Calculated properties

Formula; System; Theory; Remark; Ir 4f7/2 binding energy (referenced to the Fermi level, calibrated to one measured line) [eV]; Ir 4f7/2 chemical shift referenced to the substrate's own Ir 4f7/2 line [eV]; Initial-state Ir 4f7/2 chemical shift referenced to the substrate signal [eV]; Final-state component of the Ir 4f7/2 CLS (referenced to the substrate line) [eV]
p(2×2)-O/Ir(111) (0.25 ML, fcc hollow); "surface Ir atom (bonded to 9 Ir, and to C of the adsorbate; 1.1 Å below the adsorbate-free surface's top heavy atom) beside intact adsorbed RuCp2, coverage = 0.98/nm2"; r²SCAN ΔSCF on r²SCAN+rVV10 geometries; "its lab check passed, but had no case like this; partly dissociated, with a bond stretched by over 18%"; 60.48; -0.33; -0.52; 0.19